{"compound": "bare (110) face of tungsten", "system": "(cyclopentadienyl)tris(dimethylamido)hafnium adsorbed on a full inhibitor layer of butanoic acid (bound by nPrCOOH → C4H7O* + O* + ½ H2; 4.0 per nm²), less one molecule per cell,, supercell area of 1.48 nm²", "method": "transition-state theory on rev-vdW-DF2//r²SCAN+rVV10", "remark": "not checked against measurements; with estimated vibrations", "kB T² d ln k_des/dT for molecular desorption at 250 °C [eV]": 1.47, "lg(k_des/s⁻¹), molecular desorption, T = 150 °C": 6.5, "lg(k_des/s⁻¹), molecular desorption, T = 250 °C": 9.8, "lg(k_des/s⁻¹), molecular desorption, T = 350 °C": 12.1}
{"compound": "a-SiO₂ with a surface OH coverage of 4.1 per nm²", "system": "Mo(CO)6 adsorbed on a full inhibitor layer of trimethoxy(propyl)silane (bound by Si(nPr)(OMe)3 + H* → SiC5H13O2* + CH4O; 2.8 per nm²), less one molecule per cell,, supercell area of 1.45 nm²", "method": "transition-state theory on r²SCAN+rVV10", "remark": "not checked against measurements; one patch of a glass that a learned potential made; the slab has a lower form; with estimated vibrations", "kB T² d ln k_des/dT for molecular desorption at 250 °C [eV]": 0.62, "lg(A/s⁻¹) for desorption of the undissociated molecule, T = 250 °C": 16.4, "lg(k_des/s⁻¹), molecular desorption, T = 150 °C": 9.0, "lg(k_des/s⁻¹), molecular desorption, T = 250 °C": 10.4, "lg(k_des/s⁻¹), molecular desorption, T = 350 °C": 11.4}
{"compound": "a-HfO₂ with a surface OH coverage of 6.7 per nm²", "system": "dimethylbis(methylcyclopentadienyl)hafnium adsorbed on a full inhibitor layer of (dimethylamino)trimethylsilane (bound by SiMe3(NMe2) + H* → SiC3H9* + C2H7N; 2.5 per nm²), less one molecule per cell,, supercell area of 1.19 nm²", "method": "transition-state theory on HSE06-D3(BJ)//r²SCAN+rVV10", "remark": "not checked against measurements; one patch of a glass that a learned potential made; with estimated vibrations", "kB T² d ln k_des/dT for molecular desorption at 250 °C [eV]": 1.18, "lg(k_des/s⁻¹), molecular desorption, T = 150 °C": 4.3, "lg(k_des/s⁻¹), molecular desorption, T = 250 °C": 7.0, "lg(k_des/s⁻¹), molecular desorption, T = 350 °C": 8.8}
{"compound": "bare (111) face of platinum", "system": "tetrakis(dimethylamido)molybdenum adsorbed, supercell area of 1.07 nm²", "method": "transition-state theory on rev-vdW-DF2//r²SCAN+rVV10", "remark": "this method missed its lab check on desorption; its electronic state is in doubt", "kB T² d ln k_des/dT for molecular desorption at 250 °C [eV]": 3.39, "lg(k_des/s⁻¹), molecular desorption, T = 150 °C": -17.3, "lg(k_des/s⁻¹), molecular desorption, T = 250 °C": -9.6, "lg(k_des/s⁻¹), molecular desorption, T = 350 °C": -4.3, "lg(k_des/s⁻¹), molecular desorption, T = 450 °C": -0.6}